Simulation summary

- Zr2Ir [I4/mcm], wavelength: 633, thickness: 10: r2SCAN, from the optical spectrum conduction-electron plasma energy 3.78 eV
- Pd2CuAl3 [P-3m1]: r2SCAN, from the optical spectrum conduction-electron plasma energy 6.93 eV
- InBi [P4/nmm]: r2SCAN+rVV10, from the optical spectrum conduction-electron plasma energy 3.61 eV
- Hg2AuSbF6 [R-3], wavelength: 633, thickness: 10: r2SCAN, from the optical spectrum conduction-electron plasma energy 5.26 eV
- YB12 [Fm-3m], wavelength: 633, thickness: 10: r2SCAN, from the optical spectrum conduction-electron plasma energy 5.36 eV
- CuAu2Sn3Sb3 [R3m]: r2SCAN, from the optical spectrum conduction-electron plasma energy 6.00 eV
- RhO2 [P42/mnm]: r2SCAN, from the optical spectrum conduction-electron plasma energy 3.11 eV
- MgAs [F-43m]: r2SCAN+rVV10, from the optical spectrum conduction-electron plasma energy 4.34 eV
- Na2AuIn [F-43m]: r2SCAN, from the optical spectrum conduction-electron plasma energy 6.03 eV
- BaGaN [P4/nmm]: r2SCAN+rVV10, from the optical spectrum conduction-electron plasma energy 2.39 eV
- Au3GaSb2 [P-62m]: r2SCAN+rVV10, from the optical spectrum conduction-electron plasma energy 4.98 eV
- BaPt2Sb2 [P4/nmm]: r2SCAN+rVV10, from the optical spectrum conduction-electron plasma energy 4.32 eV